Calculations on ordered Sr1.5Ca0.5Bi in Ibam, No. 72 with r²SCAN+rVV10 yield a density-of-states mass of conduction electrons of 1.0 m_e, a N_c at room temperature of 2.7e+19 per cm³, a gap to the next-higher conduction band in the same spin channel of 0.00 eV, an effective mass of holes of 0.64 m_e, a hole DOS effective mass of 1.6 m_e and a valence band effective density of states N_v at room temperature of 5e+19 per cm³.

Calculations on tetrachlorotitanium in P21/c, No. 14 with r²SCAN+rVV10 yield a density-of-states mass of conduction electrons of 18 m_e, a N_c at room temperature of 1.9e+21 per cm³, an energy separation to the next conduction band of 0.00 eV, an effective mass of holes of 8.0 m_e, a hole DOS effective mass of 10 m_e and a valence band effective density of states N_v at room temperature of 7.9e+20 per cm³.

Calculations on NaAg3O2 in Ibam, No. 72 with DFT-r2SCAN yield a density-of-states mass of conduction electrons of 1.1 m_e, a N_c at room temperature of 2.9e+19 per cm³, an energy separation to the next conduction band of 1.14 eV, an effective mass of holes of 1.1 m_e, a hole DOS effective mass of 1.4 m_e and a valence band effective density of states N_v at room temperature of 4.1e+19 per cm³.

Calculations on LaScS3 in Pnma, No. 62 with DFT-r2SCAN yield a density-of-states mass of conduction electrons of 0.54 m_e, a N_c at room temperature of 1e+19 per cm³, an energy separation to the next conduction band of 0.42 eV, an effective mass of holes of 0.58 m_e, a hole DOS effective mass of 0.64 m_e and a valence band effective density of states N_v at room temperature of 1.3e+19 per cm³.

Calculations on TlCl in Pm-3m with r²SCAN+rVV10 yield a density-of-states mass of conduction electrons of 0.52 m_e, a N_c at room temperature of 9.4e+18 per cm³, an energy separation to the next conduction band of 4.41 eV, an effective mass of holes of 0.46 m_e, a hole DOS effective mass of 0.95 m_e and a valence band effective density of states N_v at room temperature of 2.3e+19 per cm³. In experiments on it, the hole mass is 0.98 m_e (CsCl structure, along perpendicular, polaron mass, X point).

Calculations on Bi5Nb2O12 in C2/m, No. 12 with DFT-r2SCAN yield a density-of-states mass of conduction electrons of 6.9 m_e, a N_c at room temperature of 4.6e+20 per cm³, a gap to the next-higher conduction band in the same spin channel of 0.11 eV, an effective mass of holes of 2.8 m_e, a hole DOS effective mass of 5.7 m_e and a valence band effective density of states N_v at room temperature of 3.4e+20 per cm³.

With DFT-r2SCAN, we obtain for Na2ZnSi2S6 in Cc, No. 9 a density-of-states mass of conduction electrons of 1.6 m_e, a N_c at room temperature of 5.1e+19 per cm³, an energy separation to the next conduction band of 0.11 eV, an effective mass of holes of 2.7 m_e, a hole DOS effective mass of 2.5 m_e and a valence band effective density of states N_v at room temperature of 9.7e+19 per cm³.

Calculations on Rb3UNp3S8 in R-3m, No. 166 with r²SCAN+rVV10 yield a density-of-states mass of conduction electrons of 9.1 m_e, a N_c at room temperature of 6.9e+20 per cm³, a gap to the next-higher conduction band in the same spin channel of 0.16 eV, an exchange splitting between the conduction band minima of the two spin channels of 0.99 eV, an effective mass of holes of 1.3 m_e and a hole DOS effective mass of 1.8 m_e.

Calculations on AgBi3Se5 in C2/m, No. 12 with r²SCAN+rVV10 yield a density-of-states mass of conduction electrons of 0.47 m_e, a N_c at room temperature of 8.2e+18 per cm³, an energy separation to the next conduction band of 0.11 eV, an effective mass of holes of 0.52 m_e, a hole DOS effective mass of 0.65 m_e and a valence band effective density of states N_v at room temperature of 1.3e+19 per cm³.

With DFT-r2SCAN, we obtain for NpO2Cl2 in Pnma, No. 62 a density-of-states mass of conduction electrons of 19 m_e, a N_c at room temperature of 2e+21 per cm³, a gap to the next-higher conduction band in the same spin channel of 0.00 eV, a hole DOS effective mass of 28 m_e, a valence band effective density of states N_v at room temperature of 3.6e+21 per cm³ and an energy separation to the next valence band of the same spin of 0.00 eV.

With r²SCAN+rVV10, we obtain for Na4Tb3YSe8 in R-3m, No. 166 a density-of-states mass of conduction electrons of 1.3 m_e, a N_c at room temperature of 3.6e+19 per cm³, an energy separation to the next conduction band of 0.00 eV, an effective mass of holes of 0.79 m_e, a hole DOS effective mass of 1.5 m_e and a valence band effective density of states N_v at room temperature of 4.6e+19 per cm³.

Calculations on Cs2NaRhH6 in P-3m1, No. 164 with DFT-r2SCAN yield a density-of-states mass of conduction electrons of 1.9 m_e, a N_c at room temperature of 6.7e+19 per cm³, an energy separation to the next conduction band of 0.80 eV, an effective mass of holes of 30 m_e, a hole DOS effective mass of 35 m_e and a valence band effective density of states N_v at room temperature of 5.1e+21 per cm³.